Computed values

Crystal  Case  Method  Remark  Areal density of O(film)–Ag(electrode) contacts [per nm²]  Shortest O(film)–Ag(electrode) distance [angstrom]  Average contact length d_avg from oxygen in the film to silver in the electrode [angstrom]  Areal density of Hf(film)–Ag(electrode) contacts [per nm²]  Shortest Hf(film)–Ag(electrode) distance [angstrom]  Average contact length d_avg from hafnium in the film to silver in the electrode [angstrom]
Pca2_1 HfO2(111) ferroelectric capacitor with Ag(111) electrodes under short-circuit boundary conditions  6 cation planes thick, fcc Ag strained to fit the film, abrupt single-domain model, polarization counted from cubic fluorite, at the interface that the polarization points away from  r²SCAN+rVV10  not checked against measurements; the electrode is strained by up to 7.0%; an electrode reconstructed  4.5  2.21  2.28  17.8  3.27  3.51